1. RuO(CH3)F3* fragmentation step giving RuOF3* + CH3* on an Ru(0001) slab: r2SCAN+rVV10//rev-vdW-DF2 (remark: the same calculation in rev-vdW-DF2 missed its lab check; further bonds break past the saddle) activation energy from the adsorbed reactant 0.60 eV